HISS predicts that Lu2La2S4TeSe (C2) (remark: doubtful: the cell and its end members may not have kept one structure) has an energy relative to the composition-weighted average of Lu4S4TeSe and La4S4TeSe in their C2/m forms of 28.67 meV atom⁻¹.